[PBEsol] tetragonal Hf2 O6 Pb1 Sr1 in P4/mmm (remark: doubtful): directionally averaged hole effective mass (harmonic mean) = 1.474 m₀
[PBE] orthorhombic C1 Ge1 Sn1 Ti1 in Pmm2, biaxial ε∥ = -0.5%, (001) plane: longest C bond length in the first coordination shell = 2.166 Å, relative change in the (001) interplanar spacing = 0.451 %